DFT results

amorphous InGaZnO4 with a low mass density of 5.24 g cm⁻³, O atom (bonded to 1 In, 1 Ga and 1 Zn; to 1 In, 1 Ga and 2 Zn without the defect; 2.16 Å from the defect) at an O vacancy (charge 0; the missing O was bonded to 2 In and 1 Ga; nearest metals In at 1.7 Å, In at 1.8 Å, Ga at 2.2 Å, Ga at 2.9 Å and In at 3.4 Å)
functional: DFT (r2SCAN)
remark: not checked against measurements; a learned potential made the glass; with the core hole its sign may differ
initial-state O 1s core-level binding energy shift relative to the O average in the defect-free film: -0.47 eV
initial-state O 1s core-level shift (CLS) from the same atom's binding energy in the pristine structure: -0.48 eV